First-principles data

formula & symmetry & method & cell volume per atom [A^3/atom] \\
\hline
Mn1 O6 Pt2 & P-31m & r²SCAN & 10 \\
F5 Mn1 V1 & Immm & r²SCAN+U & 14 \\
C₁₀H₁₁Br₃N₄NiO & P-1 & r²SCAN+rVV10 & 12 \\
In1 Te2 Y1 & C2/m & r²SCAN+rVV10 & 34 \\
Nb1 Ni2 Sn2 Y1 & Pmn2₁ & r²SCAN & 19 \\
Cs4ZnH6 & Cm & r²SCAN+rVV10 & 25 \\
Ag3Po2Cl2 & C2/m & r²SCAN+rVV10 & 25 \\
CuF₂·2H₂O & C2/m & r²SCAN+U+rVV10 & 8 \\
Cs2 F12 Rb1 Rh3 & R-3m & r²SCAN & 17 \\
Sr3Zn3Ga & C2/m & r²SCAN & 28 \\
TiNb5Mn6 & Immm & r²SCAN & 14 \\
Hf4 Ni1 S8 & C2/m & r²SCAN & 20 \\